DFT results

rhombohedral Au3K2Si2 in R-3m, rhombohedral / r²SCAN / density 6.51 g/cm³ / energy above competing phases 54 meV/atom / cohesive energy 3.33 eV/atom / states at Fermi level 0.25 per eV per atom
triclinic Fe2CuLi7O10 in P-1, triclinic / r2SCAN+U / density 3.77 g/cm³ / energy above competing phases 64 meV/atom
Cs2TlNbSe4 in I-42m / r2SCAN+rVV10 / density 5.06 g/cm³ / energy above competing phases 28 meV/atom / cohesive energy 3.81 eV/atom
monoclinic Ga2Zn3Te2O12 in C2, monoclinic / r²SCAN / net magnetic moment 0.00 μB/atom
CaMgO2 in R-3m / r2SCAN+rVV10 / formation energy -3.06 eV/atom
hexagonal VPbRbO4 in P63, hexagonal / r²SCAN / volume 19.1 Å³/atom
tetragonal Sr3GeO5 in P4/ncc, tetragonal / HSE / formation energy -2.62 eV/atom
cubic perovskite MgAgF3 in Pm-3m, cubic / HSE / theoretical least direct gap 4.95 eV
hexagonal AuKSe in P63/mmc, hexagonal / r²SCAN / net magnetic moment 0.00 μB/atom
trigonal Co2CuNaO4 in P-3m1, trigonal / r²SCAN / net magnetic moment 0.00 μB/atom
Mg4S5O18 in P-1 / r2SCAN+rVV10 / density 2.95 g/cm³ / cohesive energy 4.76 eV/atom
rhombohedral Gd2Ca7O10 in R-3m, rhombohedral / r²SCAN / volume 14.6 Å³/atom
monoclinic CdBiO2I in P21/m, monoclinic / r2SCAN+rVV10 / volume 21.9 Å³/atom
cubic TaLi3S4 in P-43m, cubic / r²SCAN / formation energy -1.33 eV/atom
hexagonal Laves phase zirconium dialuminide / r²SCAN / density 4.57 g/cm³ / energy above competing phases -55 meV/atom / cohesive energy 4.90 eV/atom / states at Fermi level 0.30 per eV per atom; vs experimental value: density = 4.56 g/cm³ (C14, MgZn2 type Laves phase, calculated from X-ray cell)
triclinic BrCl6I in P1, triclinic / rev-vdW-DF2 / density 2.94 g/cm³